Computed values

At the PET-OMat-S+D3(BJ) (machine-learned potential) level, YScAl2N4 (space group P4mm, #99) shows a formation energy of -1.51 eV per atom. According to mBJ+SOC, sphalerite zinc telluride has a calculated smallest direct gap of 2.287 eV. As measured, it has a band gap of 2.3 eV (300 K).